At the PBEsol level, FePd5 (Cm, #8) shows a mean distance from Pd to its 12 nearest neighbours of 2.727 Å.
According to PBEsol, Co4Fe8NiPd3 (Pmm2, #25) has a mean distance from Pd to its 12 nearest neighbours of 2.577 Å.
At the PBEsol level, Pt3LiPd (P2/m) shows a mean distance from Pd to its 12 nearest neighbours of 2.708 Å and a mean distance from Li to its 12 nearest neighbours of 2.712 Å.